O-terminated TiN(111) with 1 ML O on the sites of the next N layer and H on 1/3 of the O atoms, reaction O-H* + SiMe3(NMe2) → O-SiMe3* + HNMe2 (SiMe3(NMe2) = (dimethylamino)trimethylsilane), 0.93 nm² cell, gas at 10 Pa by transition-state theory on rev-vdW-DF2//r2SCAN+rVV10 (remark: this method missed its lab check on sticking probabilities; a higher saddle may lie on the way) → log10 of the net rate per site in s⁻¹, ignoring competing reactions (150 °C) -10.3, log10 of the net rate per site in s⁻¹, ignoring competing reactions (250 °C) -9.1, log10 of the net rate per site in s⁻¹, ignoring competing reactions (350 °C) -8.3, log10 of the net rate per site in s⁻¹, ignoring competing reactions (450 °C) -7.8
clean tungsten (110) surface, reaction C4H9* + H2 → C4H10 + H* at a full inhibitor layer of butanethiol (bound by BuSH → C4H9* + S* + ½ H2; 2.7 per nm²), 1.48 nm² cell by optB88-vdW//r2SCAN+rVV10 (remark: r2SCAN+rVV10 missed its lab check on layers' densities and losses) → reaction energy (from the separated reactants to the adsorbed products) -0.98 eV, reaction energy (from the separated reactants to the separated products) -0.35 eV, desorption energy of the gaseous product 0.63 eV
Fe in place of Ti at the 180° domain wall on (100) in tetragonal PbTiO3, with a and b clamped to SrTiO3, charge -1, defect at (0.5, 0.5, 0.5) of the non-polar parent's cell, one defect per 65 Å² of wall by HSE06 on r2SCAN+rVV10 geometries (remark: not checked against measurements; uncorrected for its images' field, which can attract the wall) → binding energy to the wall (positive if they attract) 0.077 eV, size of its energy difference between the two domains 0.001 eV
amorphous InGaZnO4 (cooled at 270 K/ps), O atom (bonded to 1 Ga and 2 Zn; 3.54 Å from the defect) at interstitial H (charge -1; as a hydroxyl; nearest metals Zn at 2.4 Å, Zn at 2.4 Å, In at 2.5 Å, Ga at 2.6 Å and In at 2.6 Å) by LAK on r2SCAN geometries (remark: such values missed their lab check; a learned potential made the glass; metals trap two of the electrons, and in HSE06 such forms are almost never as stable as charge +1; the sign means little, as η is near 1) → quadrupole coupling C_Q of ¹⁷O 4.19 MHz
the gas-phase dissociative electron attachment e⁻ + Cu(OH)(Me-amd) → Cu(Me-amd) + OH⁻, Me-amd: N,N'-dimethylacetamidinato by ωB97M-V//ωB97X-D3(BJ) (remark: not checked against measurements) → thermochemical threshold energy at 0 K 1.46 eV
amorphous In-Ga oxide (In:Ga = 3:1), O atom (neighbours Ga at 1.82 Å (which has 4 O), In at 2.06 Å (5 O), In at 2.22 Å (6 O)), defect-free, quenched sample 4, 1 eV broadening, energy scale calibrated to ZnO's measured peak by r2SCAN with a full core hole (remark: such values missed their lab check; a learned potential made the glass) → onset of the O K-edge absorption (where the cross-section reaches 0.25 Mb) 531.90 eV, centroid of the O K-edge absorption (over 528 to 548 eV) 538.61 eV, peak energy of the O K-edge absorption (1st of 5 peaks) 533.9 eV, peak energy of the O K-edge absorption (2nd of 5 peaks) 536.3 eV, peak energy of the O K-edge absorption (3rd of 5 peaks) 538.4 eV, peak energy of the O K-edge absorption (4th of 5 peaks) 541.8 eV
perovskite SrTiO3 with 3 Ba for Sr in 4 formula units, lowest arrangement found, (110) film at -2% biaxial strain, space group Pmm2, pseudocubic axes a ≤ b by PBEsol (remark: not checked against measurements; for one orientation of the dopants; the cell is polar, so this may be a frozen ferroelectric's response; omits the quantum motion that keeps real SrTiO3 non-polar; includes local shifts around the defects) → ionic polarization from formal charges 19.4 μC/cm²
Ta replacing one Si atom in the outermost atomic layer of the Si-terminated (112) surface of tetragonal WSi₂ by rev-vdW-DF2 → height of Ta above the clean surface's top atoms 0.09 Å, displacement of Ta from the lattice site 0.10 Å, distance from Ta to the nearest Si 2.63 Å, distance from Ta to the nearest W 2.64 Å, Bader charge of Ta 0.76 e, largest displacement of a host atom 0.14 Å
amorphous SiO₂ with a free OH coverage of 1.4 per nm², reaction Si* + Hhfac(g) → Si(hfac)* + H* (on O) at a top Si atom (originally bonded to 4 O), 1.45 nm² cell by RPBE//r2SCAN+rVV10 (remark: not checked against measurements; a state may be metastable; one patch of a glass that a learned potential made; the site is in a strained three-membered ring; the surface is metastable, as it has a lower form) → reaction energy of the ligand's uptake -0.05 eV
Er-doped wurtzite AlN with Er on 16.7% of cation sites, stress-free, one quasi-random Al40Er8N48 cell by r2SCAN+rVV10 → density 4.706 g/cm³, effective polar phonon frequency (perpendicular to c) 611 cm-1, effective polar phonon frequency (along c) 530 cm-1
dimerized Si₀.₅Ge₀.₅(100) (2×1) with one Cl at each end of every dimer, after O adsorption at an areal density of 0.8 atoms per nm², 1.23 nm² cell by HSE06//r2SCAN+rVV10 (remark: a rebuilt layer, which a real surface needn't reach; one random arrangement of the alloy; r2SCAN+rVV10 missed its lab check on level shifts) → shift of the vacuum level from the unmodified surface (against the potential deep in the slab) 0.01 eV
the gas-phase dissociative ionization e⁻ + SiH(NSi2H6) → Si(NSi2H6)⁺ + H + 2 e⁻ by B2GP-PLYP-D3(BJ)//ωB97X-D3(BJ) (remark: not checked against measurements) → thermochemical threshold energy at 0 K 9.36 eV
monoclinic hafnium oxide (space group P2₁/c), bromine replacing oxygen (Br_O), on the O site with 3 Hf neighbours at a mean 2.08 Å, net spin 1 μB at charge +2 and 0 μB at charge +1 by r2SCAN (remark: it has rearranged away from the named sites; one charge is never the lowest (negative U); such values missed their lab check) → effective phonon energy (charge +2, along the +2/+1 configuration coordinate) 19 meV, relaxation energy (charge +1, from the geometry of charge +2) 1.18 eV, Huang Rhys factor (charge +1, from the geometry of charge +2) 43, effective phonon energy (charge +1, along the +2/+1 configuration coordinate) 23 meV, emission width at 0 K (electron capture at charge +2) 0.52 eV
Ni (space group Fm-3m), solute Ag on the (111) surface, unreconstructed, with the A step (close-packed, with a square microfacet), on the vicinal (557) surface with terraces 12.0 Å wide, one Ag per 7.3 Å of step, with Ag in place of a top-layer Ni atom at the step's foot by PBEsol (remark: converged only to about 0.04 eV) → change in the work function from the clean surface's 0.00 eV
the aqueous oxidation of the Si-H bond of SiH(SiH3)2-H (a cluster model of silicon) by H2O2 with F⁻, 3 further explicit waters, etchant at 1 mol/L, its parts already together, multistep oxidation by ωB97M-V/C-PCM//B3LYP-D4 (remark: this method missed its lab check) → Gibbs energy barrier at 25 °C (largest rise from the reactants or any minimum reached first) 127.4 kJ/mol, log10 of the Eyring rate per bond in s⁻¹ (25 °C, 1 mol/L of preassociated etchant) -9.5
pair of neutral He and Lu atoms in vacuum, lowest electronic state found, positive if the Lu end is positive by scalar-relativistic r2SCAN → dipole moment (0.35 Å apart) 0.23 D, dipole moment (0.4 Å apart) 0.36 D, dipole moment (0.45 Å apart) 0.49 D, dipole moment (0.5 Å apart) 0.58 D, dipole moment (0.6 Å apart) 1.00 D, dipole moment (0.7 Å apart) 1.37 D